Calculated properties

With DFT (r2SCAN), we obtain for substitutional arsenic on the magnesium site (AsMg) in MgO (defect charge of +1) an on-site force constant of As (in any direction) of 14.9 eV/Å².